Computed values

PBEsol predicts that the band of the antisymmetric Al-O stretch of OH bonded to Al (mixed with the bend of OH bonded to Si; one mode per cell) at the reacting site before the step Al-O-H* + Hf(NMe2)4 → Al-O-Hf(NMe2)3* + HNMe2 (earlier: AlMe3 monomer binds at O-H and loses Me as CH4, then H2O replaces the grafted group's Me with OH, releasing CH4 (twice)) on α-cristobalite SiO$_{2}$(101) surface with 4.9 single silanol groups per nm² (1.6 nm² supercell) has a bond length averaged over the stretching bonds of 1.731 Å.

r2SCAN on r2SCAN+rVV10 geometries predicts that a surface Hf atom (bonded to 6 O, and to N of the adsorbate; 1.5 Å below the adsorbate-free surface's top heavy atom) beside intact adsorbed HNEt2 on hydroxylated monoclinic HfO$_{2}$ (-111) facet with 2.3 terminal OH and 2.3 μ-OH groups per nm² (0.76 nm⁻² coverage) has an atoms-in-molecules (AIM) charge on Hf in the ground state of 2.66 e and an atoms-in-molecules (AIM) charge on Hf with the core vacancy present and its charge counted of 2.78 e.